First-principles data

Within HSE06, rhombohedral CsNiAsO4 (R-3) is found to have a cell volume per atom of 16.7 Å³/atom.